Calculated properties

Compound, Symmetry, Method, Result
In2SnTe, I-42d, r2SCAN+rVV10, volume 35.9 Å³ per atom
CuTaF₆, P4₂/mcm, HSE06, computed band gap 2.98 eV